First-principles data

crystal  space group  case  theory  remark  log₁₀ c_eq (dissolved P atoms per host atom, T = 100 °C)  log₁₀ c_eq (dissolved P atoms per host atom, T = 400 °C)  log₁₀ c_eq (dissolved P atoms per host atom, T = 800 °C)
Pt  Fm-3m  P trapped at a vacancy, vacancies in equilibrium, under 1 bar of P2, if no compound forms  PBEsol on rescaled r2SCAN geometries  not checked against measurements; run without spin, though r2SCAN would give the crystal moments; beyond the dilute limit, so only a formal value  12.3  5.3  2.2
AlTi2C  P6_3/mmc  phosphorus at an interstitial site, p(PH3) = p(H2) = 1 bar, assuming no compound formation  r²SCAN  not checked against measurements; beyond the dilute limit, so only a formal value  7.7  4.5  3.2
MoN  Pnma  phosphorus at an interstitial site, kick-out configuration with P on the N site, in equilibrium with 1 bar P2, provided no compound precipitates  r²SCAN  not checked against measurements; the defect's cell may have distorted, which slightly raises its energy; the small cell strains the interstitial, raising its energy  -54.1  -32.1  -21.9
TaC  Fm-3m  phosphorus at an interstitial site, P on the C site with the host atom pushed off it, p(PH3) = p(H2) = 1 bar, assuming no compound formation  RPBE on rescaled r2SCAN geometries  not checked against measurements; the small cell strains the interstitial, raising its energy  -92.9  -50.9  -31.2